First-principles data

Ca2AsI in R-3m by r2SCAN+rVV10 → magnetic moment 0.00 μB per atom
orthorhombic NbTi3C4 in Cmmm by DFT-r2SCAN → magnetic moment 0.00 μB per atom
PrAl2Si2 in P-3m1 by vdW-DF-cx (remark: 4f moments left out) → magnetic moment 0.00 μB per atom
Nb5S2 in I4/mmm by rev-vdW-DF2 → magnetic moment 0.00 μB per atom
matlockite-type SrBrF by DFT-r2SCAN → magnetic moment 0.00 μB per atom
hexagonal Pd2AsSe in P-6m2 by r2SCAN+rVV10 → magnetic moment 0.00 μB per atom
orthorhombic SnZnSrSe4 in Ama2 by r2SCAN+rVV10 → magnetic moment 0.00 μB per atom
orthorhombic Pd3Cs2S4 in Fmmm by r2SCAN+rVV10 → magnetic moment 0.00 μB per atom
orthorhombic CsCl3 in Pnma by DFT-HSE06 → magnetic moment 0.00 μB per atom
tetragonal CuPN2 in I-42d by DFT-HSE06 → magnetic moment 0.00 μB per atom
Bi4SnS7 in P-3m1 by HSE06+D3 → magnetic moment 0.00 μB per atom
Cu2GaSn in Fm-3m by DFT-r2SCAN → magnetic moment 0.00 μB per atom